DFT results

transition-state theory on optB88-vdW//r²SCAN+rVV10 run on bare Cu(111), full inhibitor layer of 1,3-diisopropylimidazol-2-ylidene (bound by IiPr → IiPr*), 1.48 nm² cell, 1.3 molecules per nm² (remark: r2SCAN+rVV10 missed its lab check on layers' densities and losses) finished: lg(k_des/s⁻¹), molecular desorption, T = 150 °C = -6.0, lg(k_des/s⁻¹), molecular desorption, T = 250 °C = -1.4, lg(k_des/s⁻¹), molecular desorption, T = 350 °C = 1.7, lg(k_des/s⁻¹), molecular desorption, T = 450 °C = 3.9
r2SCAN run on O at the fcc Rh Σ9 (221)[1-10] symmetric tilt GB, most favorable interstitial site, 1 solute per 0.87 nm² of boundary (remark: this method missed its lab check) finished: segregation energy relative to an interstitial site in bulk Rh (negative = favorable segregation) = -0.99 eV
RPBE//r²SCAN+rVV10 run on (2×1) Si(100) with H on every dimer atom, one each, etch step Cl2(g) → Cl (held as an anion, near the surface but with no covalent bond to it) + Cl (on a further Si and a further Si), with the surface's Si-Si parted (the first reaction of Cl2 near the Si-Si back bond of (*Si)2SiCl2; once the site has reacted with 1 HCl), cell area 1.18 nm² (remark: r2SCAN+rVV10 missed its lab check on barriers; a lower path may exist; another bond may react more easily) finished: activation energy from the adsorbed state = 0.63 eV, transition-state energy relative to the separated reactants = 0.78 eV, reverse barrier = 1.03 eV, overall activation energy, taken as the largest climb from any state to a later one = 0.78 eV
transition-state theory with Eckart tunneling on r²SCAN-D4//ωB97X-D3(BJ) run on the gas-phase insertion ZrF4 + SiH2 → Zr(SiH2F)F3 (remark: the same calculation in ωB97M-V missed its lab check on rates; in ωB97M-V at 300 °C it's limited by collisions, so only an upper bound; overstated, as the saddle lies below the reactants; may be far slower at low pressure) finished: log10 k at 100 °C (high-pressure limit, k in cm³ molecule⁻¹ s⁻¹) = -9.4, log10 k at 200 °C (high-pressure limit, k in cm³ molecule⁻¹ s⁻¹) = -9.3, log10 k at 300 °C (high-pressure limit, k in cm³ molecule⁻¹ s⁻¹) = -9.3, log10 k at 400 °C (high-pressure limit, k in cm³ molecule⁻¹ s⁻¹) = -9.2